Computed values

Within GFN1-xTB (tight binding), ZrSeS [P-4m2] (+1% uniaxial strain along [100]) is found to have a strain energy per atom of 0.263 meV per atom and a uniaxial stress (+ tensile, − compressive) of 0.353 GPa. HfZrPt2Pd4 [P4/mmm] (+1.6% biaxial strain in the (110) plane) was studied in r2SCAN, where its strain energy per atom equals 7.141 meV per atom and its mean in-plane stress (negative in compression) equals 4.252 GPa. Rb2TiBrCl5 [I4mm, #107] (+0.75% axial strain in the [110] direction) was studied in r2SCAN, where its strain energy per atom equals 0.022 meV per atom and its uniaxial stress (+ tensile, − compressive) equals 0.111 GPa. Within PBEsol, In5P2Bi2Sb [C2, #5] ((001)-plane biaxial strain: +1.5%) is found to have a strain energy per atom of 2.604 meV per atom and a mean in-plane stress (negative in compression) of 1.036 GPa. NpAsS [P4/nmm, #129] ((001)-plane biaxial strain: +1.5%) was studied in PET-OMat-S (machine-learned potential), where its strain energy per atom equals 6.296 meV per atom and its mean in-plane stress (negative in compression) equals 3.203 GPa. Ag4WO5 [I4/m] (+2% biaxial strain in the (001) plane, other dimensions held) was studied in GAM, where its strain energy per atom equals 3.700 meV per atom and its mean in-plane stress (negative in compression) equals 2.306 GPa. Within PET-OMat-S (machine-learned potential), a 2D form of InSiTe3 (strained +1.5% along both in-plane axes) is found to have a strain energy per atom of 3.540 meV per atom and an average in-plane stress σ_2D (+ tensile, − compressive) of 0.829 N/m. Within r2SCAN, AgBC4PN3 [R3m, #160] (-2.4% axial strain in the [11-20] direction) is found to have a strain energy per atom of 0.472 meV per atom and a uniaxial stress (+ tensile, − compressive) of -0.217 GPa. Within SevenNet-l3i5 (machine-learned potential), NbNi8 [I4/mmm, #139] ((100)-plane biaxial strain: +0.75%) is found to have a strain energy per atom of 1.217 meV per atom and a mean in-plane stress (negative in compression) of 2.255 GPa. ZrPtSi [Pnma] (+2% uniaxial strain along [001]) was studied in PBEsol, where its strain energy per atom equals 5.717 meV per atom and its uniaxial stress (+ tensile, − compressive) equals 5.573 GPa. Hg3ZnSTe3 [R3m] (+3.6% shear strain between [11-20] and [0001]) was studied in Stillinger-Weber (force field), where its strain energy per atom equals 1.763 meV per atom and its τ_shear equals 0.519 GPa. Within MACE-MPA-0 (machine-learned potential), Hf3Zr3GaBi2 [P-62m] (+4.5% biaxial strain in the (11-20) plane) is found to have a strain energy per atom of 41.51 meV per atom and a mean in-plane stress (negative in compression) of 6.246 GPa. Within MACE-MPA-0 (machine-learned potential), Ag5SbS4 [C2/m, #12] (+2% axial strain in the [100] direction) is found to have a strain energy per atom of 0.721 meV per atom and a uniaxial stress (+ tensile, − compressive) of 0.568 GPa. wolframite-type MgWO4 (-1.5% axial strain in the [010] direction) was studied in SCAN, where its strain energy per atom equals 1.591 meV per atom and its uniaxial stress (+ tensile, − compressive) equals -2.936 GPa. Ba2PbTe3 [P-3m1, #164] ((0001)-plane biaxial strain: +2%) was studied in r2SCAN, where its strain energy per atom equals 4.463 meV per atom and its mean in-plane stress (negative in compression) equals 0.877 GPa. Within PBEsol, Mn2Rh3Sb [P-3m1] (+3% biaxial strain in the (0001) plane) (remark: doubtful) is found to have a strain energy per atom of 27.41 meV per atom. Within SevenNet-l3i5 (machine-learned potential), AlIn2N2P [P3m1, #156] ([11-20]–[1-100] shear strain: +2.25%) is found to have a strain energy per atom of 0.884 meV per atom and a τ_shear of 0.763 GPa. Cu2CdGeSe2Te2 [C2, #5] ((010)-plane biaxial strain: -0.8%) was studied in r2SCAN, where its strain energy per atom equals 0.735 meV per atom and its mean in-plane stress (negative in compression) equals -0.532 GPa. Within MACE-MPA-0 (machine-learned potential), Pd6AuCu [P4/mmm] (+1.2% uniaxial strain along [001]) is found to have a strain energy per atom of 0.512 meV per atom and a uniaxial stress (+ tensile, − compressive) of 0.915 GPa. PtNi2In4 [R-3m, #166] (+1.5% axial strain in the [0001] direction) was studied in MACE-MPA-0 (machine-learned potential), where its strain energy per atom equals 0.695 meV per atom and its uniaxial stress (+ tensile, − compressive) equals 0.746 GPa. Within MACE-MPA-0 (machine-learned potential), PuGe2 [C2/c, #15] ([001] axis strained by +2.25%, remaining dimensions unchanged) is found to have a strain energy per atom of 3.485 meV per atom and a uniaxial stress (+ tensile, − compressive) of 2.073 GPa. Within MACE-MPA-0 (machine-learned potential), CdMnS2 [Cm, #8] (+1% biaxial strain parallel to (100), zero out-of-plane strain) is found to have a strain energy per atom of 1.630 meV per atom and a mean in-plane stress (negative in compression) of 1.058 GPa. Within PET-OMat-S (machine-learned potential), Pd12AuSn3 [P4/mmm, #123] (+2% axial strain in the [001] direction) is found to have a strain energy per atom of 1.661 meV per atom and a uniaxial stress (+ tensile, − compressive) of 1.659 GPa. Ba2TlPCl2 [P-6m2, #187] ([1-100] axis strained by -2.25%, remaining dimensions unchanged) was studied in r2SCAN, where its strain energy per atom equals 2.840 meV per atom and its uniaxial stress (+ tensile, − compressive) equals -1.019 GPa. Ba2TaO4 [I4/mmm] (+1.6% uniaxial strain along [001]) was studied in MACE-MPA-0 (machine-learned potential), where its strain energy per atom equals 0.958 meV per atom and its uniaxial stress (+ tensile, − compressive) equals 1.005 GPa. Within HSE12s, Ti4AlN3 MAX phase (+3% biaxial strain parallel to (10-10), zero out-of-plane strain) is found to have a strain energy per atom of 30.71 meV per atom and a mean in-plane stress (negative in compression) of 14.38 GPa. Within PBEsol, Ge6Se5Te [C2/m, #12] ([010] axis strained by +1%, remaining dimensions unchanged) is found to have a strain energy per atom of 0.691 meV per atom and a uniaxial stress (+ tensile, − compressive) of 1.193 GPa. Within rev-vdW-DF2, S [Pnnm] (-3% biaxial strain in the (001) plane) is found to have a strain energy per atom of 4.373 meV per atom and a mean in-plane stress (negative in compression) of -0.892 GPa. Sn5STe4 [R3m] (+2% biaxial strain in the (11-20) plane) was studied in PBEsol, where its strain energy per atom equals 4.840 meV per atom and its mean in-plane stress (negative in compression) equals 1.318 GPa. CdZnGeSe4 [I-4] (-3% biaxial strain in the (001) plane) was studied in MACE-MPA-0 (machine-learned potential), where its strain energy per atom equals 9.141 meV per atom and its mean in-plane stress (negative in compression) equals -1.881 GPa. Within MACE-MPA-0 (machine-learned potential), Si7C [Pm, #6] (+3% biaxial strain parallel to (100), zero out-of-plane strain) is found to have a strain energy per atom of 16.24 meV per atom and a mean in-plane stress (negative in compression) of 4.703 GPa. Within Stillinger-Weber (force field), Hg5ZnSe5Te [P3, #143] ((0001)-plane biaxial strain: +2%) is found to have a strain energy per atom of 6.140 meV per atom and a mean in-plane stress (negative in compression) of 1.729 GPa.